DFT results

Hf2S (space group P63/mmc), under biaxial strain of -1.6% in the (0001) plane | DFT-PBE | mean density of states in a window of roughly ±0.2 eV centred on E_F 0.455 states/eV per atom | E_strained − E_unstrained 7.402 meV/atom | mean biaxial stress (tension positive) -3.780 GPa